{"formula": "Si DB backed by three O atoms near the Si0.75Ge0.25(110)/SiO2 interface, Si0.75Ge0.25 strained to Si", "case": "4.3 Å into the amorphous SiO2 from interface 2, total charge 0, reaction: Si• + H2S → Si-SH + H", "xc": "HISS", "remark": "one path at one site in one model; the bonds that change differ from those named; only one step of a longer route, starting from an intermediate; not checked against measurements", "energy of the transition state with respect to the neutral dangling bond plus free H2S [eV]": 0.96, "E_FS − E(DB⁰) − E(H2S, gas) [eV]": 0.36}